First-principles data

Calculations on the (001) surface of Sn2HgBi2 (P-1) (5.7 Å film) with GGA-PBEsol yield a work function of 4.24 eV. With r²SCAN, we obtain for the (0001) face of IrPdRh (P3̄m1) (film 13.3 angstroms in thickness) a work function of 5.04 eV. Calculations on the (010) face of CaIn₂Ni₂ (C2/m) (film 11.9 angstroms in thickness) with r²SCAN yield a work function of 3.75 eV. With HSE03, we obtain for the (010) face of Ba₂O₆ReSr (C2/m) (film 11.9 angstroms in thickness) a work function of 2.54 eV.